DFT results

## CoNiSi2 (Pmc21)
DFT (PBE) results
density of states within about 0.2 eV of the Fermi level: 0.340 states/eV per atom

## orthorhombic Rh$_{2}$SiGe (Pmc2$_{1}$), (010)-oriented surface, 19.3 Å thick
DFT-LDA results
density of states within about 0.2 eV of the Fermi level: 0.351 states/eV per atom